DFT results

Task: estimate the hybrid DFT (HSE06) result for O incorporated on the N sublattice (ON) (next to 3 Al and 3 Y) in yttrium scandium aluminum nitride (Y3Sc2Al2N7) in C2/m (substituted fraction x = 1/21).
Answer: calculated max. energy gap near E_F 0.985 eV and calculated electronic gap between occupied and empty levels 0.000 eV